Computed values

Y₆PdBi₂ (space group P6̄2m), (101̄0)-oriented surface, film thickness 21.7 Å by HSE06 hybrid DFT (remark: doubtful: it includes the strain energy of another functional's geometry) → surface energy 0.78 J/m²
SnGe₄Si₉ (space group R3m), neutral hydrogen interstitial defect, relative to the pure elements, supercell of 42 atoms by DFT (PBEsol) → formation energy 1.10 eV
Sr₂SnSbP (space group Cm) by DFT (PBEsol) → energy of mixing from Sr2SnSb2 and Sr2SnP2 in the Cmc21 structure 26.64 meV/atom
NiNbO₄ (space group C2/m), (100)-oriented surface, film thickness 11.4 Å by HSE03 (remark: doubtful: it includes the strain energy of another functional's geometry) → surface energy 0.91 J/m²
InGa₂Sb₃ (space group Cmc2₁), (010)-oriented surface, film thickness 11.4 Å by r2SCAN+D4+SOC (remark: doubtful: it includes the strain energy of another functional's geometry) → surface energy 0.52 J/m²
La₂AsTe (space group R3̄m), (112̄0)-oriented surface, film thickness 11.0 Å by optB88-vdW → density of states within about 0.2 eV of the Fermi level 0.468 states/eV per atom
TaNb₇O₁₂ (space group R3) by DFT (PBEsol) → formation energy -2.51 eV per atom
hexagonal SrNiO3 (space group P63/mmc) by PBEsol+U → hole mass (harmonic mean over directions) 1.704 m_e
Re₃SnS₄Te₄ (space group R3m), neutral antisite tin on the tellurium sublattice (next to 2 Re and 1 Sn), 24 atoms/cell by r2SCAN+SOC → density of states within about 0.4 eV of the Fermi level 0.399 states/eV per atom
Rb₂ZrCl₄Br₂ (space group C2/m), (010)-oriented surface, film thickness 10.9 Å by HSEsol → electron affinity 3.32 eV
YCo₂Ge₂ (space group I4/mmm), (100)-oriented surface, film thickness 3.9 Å by HSE06 hybrid DFT → calculated band gap 0.00 eV
Hf2S3Te, sheet by r2SCAN meta-GGA → lattice constant a 3.734 Å, lattice constant b 6.449 Å, height between the outermost atoms 3.281 Å
Lu₂Pt (space group Pnma), (001)-oriented surface, film thickness 12.7 Å by N12 → calculated band gap 0.00 eV
ZrRuIn, thin (010)-oriented layer, t_film ≈ 12 Å, surface ∥ parent {001}_tet, Cd replacing the outermost In by HSE06 hybrid DFT → work function 3.45 eV
CaYRh₄Sn₂ (space group P6̄m2), (112̄0)-oriented surface, film thickness 6.7 Å by PET-OMat-S (machine-learned potential) → surface energy 1.10 J/m²
molybdenum(VI) oxide-II (space group P2₁/m), indium on the molybdenum site, 1 out of 8 by SOGGA11 (remark: doubtful: it includes the strain energy of another functional's geometry) → substitution energy 8.49 eV